{"formula": "bare Pt(111) surface", "case": "one impact of a neutral 14.3 eV Xe atom, incident at 45° from the normal, on a line that passes 0.44 Å from Pt at the top and 1.89 Å from Pt at the top, slab at 0 K, depths below the host's highest atom, negative above it", "xc": "r²SCAN molecular dynamics", "remark": "one trajectory, not a mean", "depth of the incident particle at 1.3 fs [angstrom]": -4.19, "depth of the incident particle at 16.5 fs [angstrom]": -3.69, "depth of the incident particle at 30.6 fs [angstrom]": -3.23, "depth of the incident particle at 44.8 fs [angstrom]": -2.77, "depth of the incident particle at 59.1 fs [angstrom]": -2.32, "depth of the incident particle at 74 fs [angstrom]": -1.90}
{"formula": "α-cristobalite SiO2(101) with 4.9 single silanols per nm²", "case": "etch step (*O)GeF3 + H2O(g) → *OH + GeF3(OH)(g) (H2O breaking the last Ge-O back bond; once the site has reacted with 2 HF; Ge in place of the reacting Si atom; the site also has a dative bond to *OH), 1.63 nm² cell", "xc": "HSE06-D3(BJ)//r²SCAN+rVV10", "remark": "not checked against measurements", "energy of adsorption before reaction (negative = favourable) [eV]": -0.77, "ΔE (separated reactants → separated products) [eV]": 0.20, "ΔE_rxn (separated reactants → separated products, best site found) [eV]": 0.09, "reaction energy from separated reactants to adsorbed products [eV]": -0.65, "desorption energy E_des of the volatile product [eV]": 0.85}
{"formula": "gas-phase dissociative electron attachment e⁻ + SiH(OEt) → Si(OEt)⁻ + H", "xc": "CCSD(T)//ωB97X-D3(BJ)", "remark": "not checked against measurements", "thermodynamic threshold (T = 0 K) [eV]": 2.74}
{"formula": "Si(100)-(2×1), with one Cl on each dimer atom", "case": "surface Si atom (bonded to 3 Si, and to C of the adsorbate; 1.9 Å below the adsorbate-free surface's top heavy atom) beside reacted HfCp2Me2 (split into C11H13ClHf (with Cl from the slab, with no bond to the surface) and CH3 (on Si)), coverage 0.85 per nm²", "xc": "PBEsol ΔSCF on r²SCAN+rVV10 geometries", "remark": "its lab check passed, but had no case like this; other products may be lower", "Si 2p3/2 binding energy (referenced to the vacuum level of the adsorbate-free surface, calibrated to one measured line) [eV]": 105.12, "XPS chemical shift of Si 2p3/2 from the substrate component [eV]": 0.11}
{"formula": "HCN on the mixed cobalt/silicon-terminated CoSi (100) surface", "xc": "detailed balance with unit sticking on r²SCAN+rVV10//rev-vdW-DF2", "remark": "the same calculation in rev-vdW-DF2 missed its lab check on binding energies; the slab's lower magnetic state isn't used", "log10 of the desorption rate constant in s⁻¹ at 200 °C": 1.3, "log10 of the desorption rate constant in s⁻¹ at 300 °C": 4.0, "log10 of the desorption rate constant in s⁻¹ at 400 °C": 5.8}
{"formula": "amorphous multicomponent oxide with In, Ga and Zn cations in a mole ratio of 1:3:6", "case": "O atom (neighbours Ga at 1.90 Å (which has 3 O), Zn at 1.96 Å (3 O), Zn at 2.02 Å (4 O), In at 2.31 Å (6 O); 2.3 Å from the defect) at an O vacancy holding one H (charge 0; as H on metal; the missing O was bonded to 2 In, 1 Ga and 1 Zn; nearest metals In at 1.9 Å, Zn at 2.0 Å, Ga at 2.6 Å, In at 2.6 Å and Zn at 3.0 Å)", "xc": "HSE06 on r²SCAN geometries", "remark": "a learned potential made the glass; this form is never the stable one in HSE06", "s-like net spin within the atom's PAW radius [electrons]": 0.007, "p-orbital spin population in the atom's PAW sphere [electrons]": 0.056}
{"formula": "*CH3CH(CH3)NCHCNC(CH2)CH2 + *O → *CH3CH(CH2)NCHCNC(CH2)CH2 + *OH on Ni(111)", "xc": "RPBE//rev-vdW-DF2", "reaction barrier referenced to the separately adsorbed reactants [eV]": 1.78}
{"formula": "amorphous In-Ga-Zn oxide (In:Ga:Zn = 10:1:1)", "case": "In atom (bonded to 6 O; 3.54 Å from the defect) at an O vacancy (charge +2; the missing O was bonded to 4 In; nearest metals In at 2.3 Å, In at 2.4 Å, In at 2.4 Å, In at 2.8 Å and In at 3.4 Å)", "xc": "r²SCAN", "remark": "such values missed their lab check, which had only other elements; a learned potential made the glass; the sign means little, as η is near 1", "C_Q (e²qQ/h) of ¹¹⁵In [MHz]": -115, "η (EFG)": 0.96}
{"formula": "Al(CH2CHCH2)(C2H5)* → Al(CH2CHCH2)* + C2H5* on Al/Rh-terminated RhAl(110)", "xc": "harmonic transition-state theory on optB88-vdW//rev-vdW-DF2", "remark": "the same calculation in rev-vdW-DF2 missed its lab check on barriers; a bond is so stretched that an adsorbate may be little more than its pieces; the path may not begin at the reactant's pose", "log10 of the forward rate coefficient in s⁻¹ at 200 °C": 5.2, "log10 of the forward rate coefficient in s⁻¹ at 300 °C": 6.7, "log10 of the forward rate coefficient in s⁻¹ at 400 °C": 7.7}
{"formula": "a free-standing (210) film of 16 cation layers cut from rock salt (Fm-3m) MgO", "case": "2×1 cell, with 2 H2O taken up on each face per 39 Å² cell", "xc": "one-shot HSE06 on r²SCAN+rVV10 orbitals and geometries", "remark": "this method missed its lab check; sensitive to the arrangement of H; the k-mesh can miss a band edge", "bulk-referenced ionization potential (average of the two surfaces) [eV]": 5.87}
{"formula": "am-InGaZnO4", "case": "Zn atom (neighbours O at 1.95, 1.96 and 2.01 Å; H at 1.64 Å; nearest metal Ga at 2.83 Å; 1.64 Å from the defect) at interstitial H (charge -1; as H on metal; nearest metals Zn at 1.7 Å, Ga at 1.7 Å, Ga at 3.1 Å, In at 3.4 Å and In at 3.4 Å)", "xc": "HSE06 ΔSCF on r²SCAN geometries", "remark": "not checked against measurements; a learned potential made the glass; usually not the lowest form at this charge; includes a lasting rearrangement of the glass; without the cell's charged background, about 0.2 eV higher per unit of positive charge", "Zn 2p core-level shift (CLS) from the mean Zn binding energy in the pristine film [eV]": 0.18}
{"formula": "cubic Ir", "sg": "Fm-3m", "case": "freestanding 0.77 nm (100) film, 4 atomic layers, with 6.7 O atoms/nm² adsorbed in an ordered layer on the top face, 300 K, current along [011]", "xc": "RPBE on rescaled r²SCAN geometries", "remark": "not checked against measurements", "ballistic conductance per unit width at E − E_F = -0.2 eV [G₀/nm]": 14.3, "ballistic conductance per unit width at E − E_F = -0.1 eV [G₀/nm]": 13.7, "ballistic conductance per unit width at E − E_F = +0.1 eV [G₀/nm]": 12.1, "ballistic conductance per unit width at E − E_F = +0.2 eV [G₀/nm]": 12.5}
{"formula": "hydroxylated α-Al2O3(0001) surface with 15.3 bridging OH groups per nm²", "case": "band of the O-H stretch of weakly hydrogen-bonded OH bonded to two Al (the lower in wavenumber of 2 such; one mode per cell) at the reacting site after the step O-H* + MoOCl4 → O-MoOCl3* + HCl, 1.4 nm² cell", "xc": "rev-vdW-DF2", "remark": "the product may have lower forms", "d_avg of the bonds involved in the stretching mode [angstrom]": 0.984}
{"formula": "bare Ru(0001) surface", "case": "reaction Hf(MeCp)2Me(OMe) → Hf(MeCp)2(OMe)* + Me* (Hf(MeCp)2Me(OMe) = methoxo(methyl)bis(methylcyclopentadienyl)hafnium) at a full inhibitor layer of butanal (bound by butanal → C4H7O* + ½ H2; 3.8 per nm²), 1.57 nm² cell", "xc": "rev-vdW-DF2//r²SCAN+rVV10", "remark": "not checked against measurements", "energy of the transition state with respect to the separated reactants [eV]": 0.97, "E_a from the adsorbed state [eV]": 1.68, "shift of the transition-state energy by the inhibitor, inhibited less uninhibited surface, each at its best site [eV]": 2.18}
{"formula": "the reaction chain-C6* → CCCCC* + C* on Al/Ni-terminated NiAl(110)", "case": "chain-C6: a chain of bare carbon atoms", "xc": "r²SCAN+rVV10//rev-vdW-DF2", "remark": "not checked against measurements", "reaction energy for separately adsorbed reactants and products [eV]": -0.16}
{"formula": "elementary step Al(CH3)F2* → Al(CH3)F* + F* at the Al/Co-terminated (110) surface of CoAl", "xc": "optB88-vdW//rev-vdW-DF2", "remark": "this method puts whole depositions too far uphill", "reaction energy for separately adsorbed reactants and products [eV]": 0.59}
{"formula": "bare W(110) surface", "case": "HfCl4 adsorbed on a full inhibitor layer of ethanol (bound by EtOH → C2H5O* + ½ H2; 6.7 per nm²), less one molecule per cell,, 1.48 nm² cell, gas at 10 Pa", "xc": "transition-state theory on rev-vdW-DF2//r²SCAN+rVV10", "remark": "not checked against measurements; it binds more strongly between the inhibitors; rates may be too high at low temperature; the reference layer relaxed to a lower form; with estimated vibrations", "log10(θ) at adsorption-desorption equilibrium for the intact molecule, 250 °C, reactions ignored": -10.3}
{"formula": "CFCOH(ads) → CFCO(ads) + H(ads) on the Rh(211) surface", "xc": "harmonic transition-state theory on optB88-vdW//rev-vdW-DF2", "remark": "the same calculation in rev-vdW-DF2 missed its lab check on barriers", "log10 of the forward rate coefficient in s⁻¹ at 200 °C": 6.1, "log10 of the forward rate coefficient in s⁻¹ at 300 °C": 7.4, "log10 of the forward rate coefficient in s⁻¹ at 400 °C": 8.3, "log10 of the site-normalized backward rate constant in s⁻¹ at unit coverages, 300 °C": 3.6, "base-10 logarithm of the reactive sticking coefficient at 300 °C": 0.0}
{"formula": "bare C54 TiSi2(001) surface", "case": "tricarbonyl(trimethylenemethane)ruthenium adsorbed on a full inhibitor layer of pyridine (bound by pyridine → C5H4N* + H*; 3.8 per nm²), 1.57 nm² cell, gas at 10 Pa", "xc": "transition-state theory on r²SCAN+rVV10", "remark": "not checked against measurements; the slab has a lower form; with estimated vibrations", "log10(θ) at adsorption-desorption equilibrium for the intact molecule, 250 °C, reactions ignored": -7.8}
{"formula": "Ge(001) 2×1 surface without co-adsorbates", "case": "reaction SiH3* → SiH2* + H* (decomposition of an adsorbed fragment; the group's H moves to a surface Ge atom that is bonded to its site, and its Si atom bonds to a surface Ge atom that is bonded to its site) at neighbouring atoms of two dimers in one row (Ge-SiH3 and Ge-H), 2.56 nm² cell", "xc": "transition-state theory on r²SCAN+rVV10", "remark": "this method missed its lab check on barriers; a state with two lone dangling bonds may have a lower, spin-polarized form", "log10 of the rate constant in s⁻¹ at 300 °C": 7.2, "log10 of the rate constant in s⁻¹ at 400 °C": 7.9, "log10 of the rate constant in s⁻¹ at 500 °C": 8.4}
{"formula": "Zr(NMe2)4 adsorbed on TiN(111), with a full layer of O in the places of the next N", "case": "coverage 0.68 per nm², intact", "xc": "r²SCAN+rVV10", "remark": "not checked against measurements; partly dissociated, with a bond stretched by over 18%; an idealized termination; at best metastable, as a reacted form is lower in r2SCAN+rVV10; a bond of the surface opens", "E_ad (negative values indicate attraction to the surface) [eV]": -2.47}
{"formula": "wurtzite GaN co-doped with Ca (8.33% of cation sites) and Ti (8.33% of cation sites)", "case": "stress-free, one quasi-random Ga40Ca4Ti4N48 cell, uniform polarization reversal through the layered hexagonal structure", "xc": "r²SCAN", "remark": "not checked against measurements", "ΔE_sw (switching barrier) [meV per formula unit]": 359.5, "energy offset of the reversed-polarization state from the starting state, without dopant migration [meV per formula unit]": 8.8, "half of the polarisation reversal 2P_s along the c-axis [μC cm⁻²]": 127.3}
{"formula": "gas-phase dissociative electron attachment e⁻ + RuMeCl3 → RuCl3⁻ + CH3", "xc": "ωB97M-V//ωB97X-D3(BJ)", "remark": "not checked against measurements; a ground state's spin is unsure", "thermodynamic threshold (T = 0 K) [eV]": -1.82}
{"formula": "amorphous multicomponent oxide with In, Ga and Zn cations in a mole ratio of 3:1:2", "case": "O atom (bonded to 3 In and 1 Zn at 2.14 to 2.20 Å), defect-free, quenched sample 6", "xc": "LAK on r²SCAN geometries", "remark": "such values missed their lab check; a learned potential made the glass", "C_Q(¹⁷O) [MHz]": -1.35}